Computed values

At the hybrid DFT (HSE06) level, interstitial Ru in monoclinic HfO2 in P21/c (charge +1, spin 1/2, about Ci symmetry, nucleus: Ru with 4 O at 2.06 to 2.07 Å and 2 Hf at 2.52 Å, part of the defect and with the most spin) (remark: transition-metal guests' couplings missed their lab check; the orbital term is left out, and may be large) shows an isotropic ¹⁰¹Ru hyperfine coupling a of -143 MHz and an axial ¹⁰¹Ru hyperfine coupling b (A∥ = a + 2b) of -24.6 MHz.
At the DFT (r2SCAN) level, wurtzite-type ZnO with sodium substituted on 8.33% and indium on 8.33% of the cation sites (cell and ions relaxed to zero stress, single Zn<sub>40</sub>Na<sub>4</sub>In<sub>4</sub>O<sub>48</sub> SQS cell) (remark: the same calculation in r2SCAN+rVV10 missed its lab check) shows an optical permittivity perpendicular to c of 4.43 and an optical permittivity along c of 4.48.
At the one-shot HSE06 on r2SCAN+rVV10 orbitals and geometries level, a free-standing (001) film of 6 cation layers cut from tetragonal (P42/nmc) ZrO2 (indexed on a 3.6 × 3.6 × 5.2 Å cell, at -3% biaxial strain, bare) (remark: not checked against measurements) shows a surface energy (mean of both faces, relative to the equally strained crystal) of 1.19 J/m2, an energy relative to the bulk monoclinic (P21/c) phase without strain of 500.1 meV per cation and an energy of the equally strained crystal that it was cut from relative to the bulk monoclinic (P21/c) phase without strain of 198.2 meV per cation.
According to transition-state theory on r2SCAN+rVV10, a single Ru adatom on Ta(110) with 0.25 ML Sn substituted into the top layer (remark: not checked against measurements; the added element's arrangement is assumed; the prefactor is assumed, and may be tenfold off) has a rate per path of exchange with a surface atom (25 °C) of 0.00028 s⁻¹, a rate per path of exchange with a surface atom (100 °C) of 0.45 s⁻¹, a rate per path of exchange with a surface atom (250 °C) of 2000 s⁻¹ and a rate per path of exchange with a surface atom (400 °C) of 210000 s⁻¹.